Electron transport in wurtz-stannite Cu2CdSiSe4 was studied in r2SCAN with spin–orbit coupling (remark: The undoped crystal's own electrons and holes change the coefficient by 10 μV/K or more up to 10¹⁸ per cm³ at 900 K, and the second set's often at heavier doping and lower temperature too. Those values hang on the gap, and on giving electrons and holes the same relaxation time. r2SCAN usually makes a gap too narrow. HSE06 gives these bands a gap of 1.53 eV), where its highest power factor over relaxation time (with a coefficient of at least 100 microvolt per K, 900 K) equals 6.7 ×10¹⁰ W/(m K² s). Electron transport in rhombohedral scandium fluoride [R-3c] was studied in r2SCAN with spin–orbit coupling, where its highest power factor over relaxation time (300 K) equals 41 ×10¹⁰ W/(m K² s), its highest power factor over relaxation time (600 K) equals 72 ×10¹⁰ W/(m K² s) and its highest power factor over relaxation time (900 K) equals 87 ×10¹⁰ W/(m K² s). Within r2SCAN with spin–orbit coupling, electrons in MgSc2S4 [Fd-3m] is found to have a highest power factor over relaxation time (300 K) of 9.4 ×10¹⁰ W/(m K² s), a highest power factor over relaxation time (600 K) of 30 ×10¹⁰ W/(m K² s) and a highest power factor over relaxation time (900 K) of 53 ×10¹⁰ W/(m K² s). Within HSE06 with spin–orbit coupling, electrons in Ba2GaSbO [P21/m] is found to have a highest power factor over relaxation time (with a coefficient of at least 100 microvolt per K, 300 K) of 2.9 ×10¹⁰ W/(m K² s), a highest power factor over relaxation time (with a coefficient of at least 100 microvolt per K, 600 K) of 8.7 ×10¹⁰ W/(m K² s) and a highest power factor over relaxation time (with a coefficient of at least 100 microvolt per K, 900 K) of 31 ×10¹⁰ W/(m K² s). Electron transport in monoclinic yttrium diselenide [P2_1/c] was studied in r2SCAN with spin–orbit coupling (remark: The undoped crystal's own electrons and holes change the coefficient by 10 μV/K or more up to 10¹⁸ per cm³ at 300 K, up to 10¹⁹ at 600 K and up to 10²⁰ at 900 K, and the second set's often at heavier doping and lower temperature too. Those values, of which some even have their sign reversed, hang on the gap, and on giving electrons and holes the same relaxation time. r2SCAN usually makes a gap too narrow. HSE06 gives these bands a gap of 0.54 eV), where its highest power factor over relaxation time (300 K) equals 5.8 ×10¹⁰ W/(m K² s), its highest power factor over relaxation time (600 K) equals 19 ×10¹⁰ W/(m K² s) and its highest power factor over relaxation time (900 K) equals 33 ×10¹⁰ W/(m K² s). Within r2SCAN with spin–orbit coupling, holes in cubic lanthanum trihydride [Fm-3m] (remark: The undoped crystal's own electrons and holes change the coefficient by 10 μV/K or more up to 10¹⁸ per cm³ at 300 K, up to 10¹⁹ at 600 K and up to 10²⁰ at 900 K, and the second set's often at heavier doping and lower temperature too. Those values hang on the gap, and on giving electrons and holes the same relaxation time. r2SCAN usually makes a gap too narrow. HSE06 gives these bands a gap of 0.21 eV) is found to have a highest power factor over relaxation time (with a coefficient of at least 100 microvolt per K, 600 K) of 4.4 ×10¹⁰ W/(m K² s). Within r2SCAN with spin–orbit coupling, electron transport in triclinic MoSb2O6 [P-1] is found to have a highest power factor over relaxation time (300 K) of 6.3 ×10¹⁰ W/(m K² s), a highest power factor over relaxation time (600 K) of 11 ×10¹⁰ W/(m K² s) and a highest power factor over relaxation time (900 K) of 14 ×10¹⁰ W/(m K² s). Electrons in GaS2 [P-1] was studied in HSE06 with spin–orbit coupling, where its highest power factor over relaxation time (300 K) equals 14 ×10¹⁰ W/(m K² s), its highest power factor over relaxation time (600 K) equals 36 ×10¹⁰ W/(m K² s) and its highest power factor over relaxation time (900 K) equals 56 ×10¹⁰ W/(m K² s). Holes in tetragonal ordered InSb0.5P0.5 [I-42d] was studied in HSE06 with spin–orbit coupling, where its highest power factor over relaxation time (300 K) equals 5.3 ×10¹⁰ W/(m K² s), its highest power factor over relaxation time (600 K) equals 21 ×10¹⁰ W/(m K² s) and its highest power factor over relaxation time (900 K) equals 42 ×10¹⁰ W/(m K² s). Within r2SCAN with spin–orbit coupling, electron transport in tetragonal BeSnSb2 [I-42d] (remark: The undoped crystal's own electrons and holes change the coefficient by 10 μV/K or more up to 10¹⁹ per cm³ at 300 K, up to 10¹⁹ at 600 K and up to 10²⁰ at 900 K, and the second set's often at heavier doping and lower temperature too. Those values, of which some even have their sign reversed, hang on the gap, and on giving electrons and holes the same relaxation time. r2SCAN usually makes a gap too narrow. HSE06 gives these bands a gap of 0.37 eV) is found to have a highest power factor over relaxation time (with a coefficient of at least 100 microvolt per K, 300 K) of 5.1 ×10¹⁰ W/(m K² s), a highest power factor over relaxation time (with a coefficient of at least 100 microvolt per K, 600 K) of 16 ×10¹⁰ W/(m K² s) and a highest power factor over relaxation time (with a coefficient of at least 100 microvolt per K, 900 K) of 51 ×10¹⁰ W/(m K² s). Electron transport in monoclinic AgPb2Br5 [C2/c] was studied in r2SCAN with spin–orbit coupling, where its highest power factor over relaxation time (300 K) equals 11 ×10¹⁰ W/(m K² s), its highest power factor over relaxation time (600 K) equals 16 ×10¹⁰ W/(m K² s) and its highest power factor over relaxation time (900 K) equals 16 ×10¹⁰ W/(m K² s). Within HSE06 with spin–orbit coupling, holes in tetragonal ordered In0.5Al0.5Sb [I-42d] is found to have a highest power factor over relaxation time (300 K) of 5.0 ×10¹⁰ W/(m K² s), a highest power factor over relaxation time (600 K) of 15 ×10¹⁰ W/(m K² s) and a highest power factor over relaxation time (900 K) of 30 ×10¹⁰ W/(m K² s).